Calculated properties

formula, symmetry, functional, result
LaIrGe (lanthanum iridium germanide), I4_1md, DFT (r2SCAN), average phonon frequency of the La atoms 91 cm⁻¹; average phonon frequency of the Ir atoms 94 cm⁻¹; average phonon frequency of the Ge atoms 179 cm⁻¹
YTeO4F, C2/m, DFT (r2SCAN), average phonon frequency of the Y atoms 184 cm⁻¹; average phonon frequency of the Te atoms 237 cm⁻¹; average phonon frequency of the O atoms 414 cm⁻¹; average phonon frequency of the F atoms 273 cm⁻¹
RbCuBr3 (rubidium copper bromide), I4/mmm, r2SCAN+rVV10, average phonon frequency of the Rb atoms 59 cm⁻¹; average phonon frequency of the Cu atoms 140 cm⁻¹; average phonon frequency of the Br atoms 93 cm⁻¹
MnTiO3-I, -, r2SCAN+U, average phonon frequency of the Mn atoms 187 cm⁻¹; average phonon frequency of the Ti atoms 321 cm⁻¹; average phonon frequency of the O atoms 428 cm⁻¹
Ca6ZrS8 (calcium zirconium sulfide), Fm-3m, DFT (r2SCAN), average phonon frequency of the Ca atoms 185 cm⁻¹; average phonon frequency of the Zr atoms 156 cm⁻¹; average phonon frequency of the S atoms 225 cm⁻¹
ordered InSb0.5As0.5, I-42d, r2SCAN+rVV10, centroid of the phonon DOS 132 cm⁻¹; Debye temperature θD from the average phonon frequency 252 K; maximum phonon gap 17 cm⁻¹; zero-point energy 24.5 meV atom⁻¹; cV(298 K) 0.225 kJ/(kg K)
V2MoF8, C2/m, r2SCAN+U, centroid of the phonon DOS 285 cm⁻¹; Debye temperature θD from the average phonon frequency 546 K; maximum phonon gap 49 cm⁻¹; zero-point energy 52.9 meV atom⁻¹; cV(298 K) 0.658 kJ/(kg K)
Mg3VO4 (magnesium vanadium oxide), P2/c, r2SCAN+U, average phonon frequency of the Mg atoms 344 cm⁻¹; average phonon frequency of the V atoms 279 cm⁻¹; average phonon frequency of the O atoms 446 cm⁻¹
CuAuF6 (copper gold fluoride), P2_1/c, DFT (r2SCAN), average phonon frequency of the Cu atoms 261 cm⁻¹; average phonon frequency of the Au atoms 157 cm⁻¹; average phonon frequency of the F atoms 274 cm⁻¹
BaCuTiS3 (barium copper titanium sulfide), Cmcm, DFT (r2SCAN), average phonon frequency of the Ba atoms 88 cm⁻¹; average phonon frequency of the Cu atoms 134 cm⁻¹; average phonon frequency of the Ti atoms 175 cm⁻¹; average phonon frequency of the S atoms 241 cm⁻¹
K2Li14Zr3O14 (potassium lithium zirconium oxide), Immm, DFT (r2SCAN), average phonon frequency of the K atoms 101 cm⁻¹; average phonon frequency of the Li atoms 457 cm⁻¹; average phonon frequency of the Zr atoms 229 cm⁻¹; average phonon frequency of the O atoms 401 cm⁻¹
V2Te9 (vanadium telluride), C2/c, r2SCAN+rVV10, centroid of the phonon DOS 121 cm⁻¹; Debye temperature θD from the average phonon frequency 231 K; maximum phonon gap 51 cm⁻¹; zero-point energy 22.4 meV atom⁻¹; cV(298 K) 0.211 kJ/(kg K)
intermetallic CsPb, I4_1/acd, DFT (r2SCAN), average phonon frequency of the Cs atoms 45 cm⁻¹; average phonon frequency of the Pb atoms 62 cm⁻¹
intermetallic ThRu2, Fd-3m, DFT (r2SCAN), average phonon frequency of the Th atoms 80 cm⁻¹; average phonon frequency of the Ru atoms 124 cm⁻¹
CrN (chromium nitride), Cmcm, DFT (r2SCAN), average phonon frequency of the Cr atoms 291 cm⁻¹; average phonon frequency of the N atoms 555 cm⁻¹
K2EuF6, Immm, DFT (r2SCAN), centroid of the phonon DOS 211 cm⁻¹; Debye temperature θD from the average phonon frequency 404 K; maximum phonon gap 0 cm⁻¹; zero-point energy 39.2 meV atom⁻¹; cV(298 K) 0.591 kJ/(kg K)